First-principles data

Calculations on the (100) facet of AlAs₃Ga₂ [No. 44] (8.0 Å film) with r²SCAN+D3(BJ)-ATM yield an ionization potential (IP) of 5.36 eV.
With vdW-DF2, we obtain for GeLa₂Sn₂Zn₆ [No. 38] a mean density of states in a window of roughly ±0.4 eV centred on EF of 0.346 states/eV per atom and a La₂Zn₆Ge₃–La₂Zn₆Sn₃ mixing energy (P6̄2m endmembers as reference) of 5.634 meV per atom.
Calculations on Ge substituting for N (site 1 of 4) in YGa3N4 [P3m1] (25% Ge) with DFT (LDA) (remark: doubtful) yield a M_tot per cell of 0.001 Bohr magnetons and a largest single-site spin moment (m_max) of 0.001 Bohr magnetons.
Calculations on the (010) facet of AlGaInP₃ [No. 8] (3.9 Å film) with DFT-PBE yield a calculated lowest direct band-gap energy E_dir of 2.101 eV.
With DFT-PBE, we obtain for Ba₂Si₆Sr [No. 2] a mean density of states in a window of roughly ±0.4 eV centred on EF of 0.235 states/eV per atom.
Calculations on a nanosheet of bismuthyl chloride with DFT-PBEsol yield a length of lattice vector a of 3.842 angstrom, a mean distance to the closest neighbouring atom of 2.550 angstrom, a thickness d from the bottommost to the topmost atom of 5.279 angstrom and a mean interatomic distance between bismuth and its 4 nearest neighbouring atoms of 2.305 angstrom.
Calculations on the (001) surface of Pt2Ge3 [Pnma] (9.3 Å film) with DFT-PBE yield a mean density of states in a window of roughly ±0.2 eV centred on EF of 0.340 states/eV per atom.
Calculations on the point defect V_{Zr}⁰ in CHf₂N₂Zr [No. 44] (under -1% of biaxial strain in the (001) plane (on the ordered crystal's own axes), 30-atom cell, from the pure elements) with DFT (LDA) yield a formation energy E_f of 4.80 eV.
With DFT-r2SCAN, we obtain for the point defect Bᵢ⁰ in CHfNNb [No. 160] (28-atom cell) a mean density of states in a window of roughly ±0.4 eV centred on EF of 0.305 states/eV per atom.
With WC, we obtain for the (010) surface of Ni2GeSi [P21/m] (6.8 Å film) a mean density of states in a window of roughly ±0.2 eV centred on EF of 0.438 states/eV per atom.
Calculations on a sheet of NiClI [R3m] (1 layer) with LDA+U yield a magnetization M of 0.67 μ_B/atom.
Calculations on Ba₂ClP [No. 166] with DFT-r2SCAN yield a length of lattice vector a of 4.660 angstrom, a c lattice constant of 22.64 angstrom, a ρ_calc of 3.989 g cm⁻³, a mean distance to the closest neighbouring atom of 3.234 angstrom and a separation of the closest pair of atoms of 3.177 angstrom. In the lab, it shows a = 4.63, c = 22.71 Å (anti-α-NaFeO2 type) and a density of 4.01 g/cm³ (anti-α-NaFeO2 type).